formula; symmetry; system; theory; N(E) within ~0.2 eV of EF [states/eV per atom]
TiSnS2Se2; C2/m; +0.8% biaxial strain in the (100) plane; vdW-DF; 0.237